{"formula": "cubic BAs", "sg": "F-43m", "case": "substitutional lead on the boron site", "xc": "r²SCAN", "Bader charge of the Pb atom in charge state +1 [e]": 0.44, "Bader charge of the Pb atom in charge state 0 [e]": 0.40}